When an unsupported 6-cation-layer Hf$_{0.5}$Zr$_{0.5}$O$_2$ (010) slab cleaved from the monoclinic P21/c phase (alternating Hf and Zr planes, 1 HF adsorbed per 27 Å² cell on each surface) is calculated with HSE06 on r2SCAN+rVV10 geometries (remark: this method missed its lab check; sensitive to the arrangement of H; the k-mesh can miss a band edge), the ionization energy from the bulk VBM averaged over both surfaces is 8.59 eV.

When a free-standing (110) film of 8 cation layers cut from polar orthorhombic (Pca21) HfO2 (polar axis c, in-plane lattice relaxed, with areas as cut, bare) is calculated with one-shot HSE06 on r2SCAN+rVV10 orbitals and geometries (remark: not checked against measurements; the k-mesh can miss a band edge), the IP (average of both sides) is 6.72 eV, the mean electron affinity of the two faces is 1.38 eV and the computed bandgap (counting any surface states) is 5.34 eV.

We ran one-shot HSE06 on r2SCAN+rVV10 orbitals and geometries on a freestanding (101)-oriented ZrO$_2$ thin film 8 cation layers thick, cut from the ferroelectric orthorhombic Pca2_1 phase (polar axis c, in-plane lattice relaxed, with areas as cut, with 1 × (OH⁻ added on the positive face and H⁺ added on the negative face) per 37 Å² cell) (remark: this method missed its lab check; sensitive to the arrangement of H; the k-mesh can miss a band edge) and found that its bulk-based ionization potential (IP) of the positive polar face is 6.94 eV and its IP (bulk VBM, P⁻ surface) is 7.02 eV.